DFT results

Crystal, Space group, System, Theory, Result
potassium trifluoromethanolate (KCOF3), P21/c, -, HSE06+D3, net spin moment 0.00 μB/atom
Co2Ge3O8, Pmn21, temperature: 300, Boltzmann equation in r2SCAN+U, "mean phonon Γ/ω at room temperature (r2SCAN+U BTE) 1.44 %; proportion of κ_lat due to intermode phonon tunnelling at room temperature (Boltzmann transport, r²SCAN+U) 3.74 %"
OsSbS, P21/c, -, r2SCAN+rVV10, net spin moment 0.00 μB/atom
CdAl4As4S (001), Cm, -, r²SCAN, surface energy σ 0.79 J m-2